DFT results

formula	space group	system	theory	remark	result
Al$_{3}$In$_{2}$BN$_{6}$	P1	-	PET-OMat-S (machine-learned potential)	-	bulk modulus B 183 GPa
Ge3Si3N8	R3	-	DFT-PBE	doubtful: it includes the strain energy of another functional's geometry	E$_{f}$ -0.45 eV/atom
Ge$_{2}$SiN$_{4}$	P2$_{1}$/m	-	DFT-PBE	-	unit-cell edge length a 7.938 Å; unit-cell parameter b 3.045 Å; lattice constant c 7.970 Å
TiPtSi2	-	(010) film, about 11 Å thick (on the ordered crystal's own axes), with Al for the outermost Si	rVV10	-	workfunction 4.29 eV
Pb$_{4}$S$_{2}$SeTe	C2/m	-	PW91	doubtful	average electron effective mass 0.14 m_0
SnSiGe$_{2}$	P3m1	In$_\text{Sn}$, 11.1% In	DFT-PBEsol	-	electronic density of states near the Fermi level (within about 0.4 eV) 0.131 states/eV per atom
lead hafnium oxide	Pbam	In$_\text{Pb}$ (4-fold site), 1 in 8	SevenNet-l3i5 (machine-learned potential)	-	substitution energy 0.69 eV
TlIn2I3	-	sheet	DFT (LDA)	-	electron affinity χ 2.83 eV
CoNiCuAl$_{3}$	Amm2	-	DFT-r2SCAN	-	unit-cell edge length a 2.846 Å; unit-cell parameter b 4.083 Å; lattice constant c 12.31 Å; density 6.086 g/cm³; average nearest-neighbour interatomic distance 2.464 Å; shortest interatomic contact 2.456 Å
tetragonal perovskite barium plumbate	-	F$_\text{O}$ (6-fold site), 16.7% F	PBE+rVV10L	-	calculated largest spacing between adjacent energy levels near the Fermi level 0.357 eV; calculated E$_{LUMO}$ − E$_{HOMO}$ 0.000 eV
Ge2SiP3	Cm	sheet, 1 layer	PBE+D3(BJ)	-	electron affinity χ 3.93 eV
CoPdSi$_{2}$ (010)	P2$_{1}$/m	8.2 Å film	DFT-PBE	-	workfunction 4.60 eV